Calculated properties

[N12] RbPbBi (P6_3mc, no. 186): calculated minimum direct band gap = 0.385 eV
[PBE+U] RbFeAlF6 (Imma): magnetic moment per atom = 0.0 μB/atom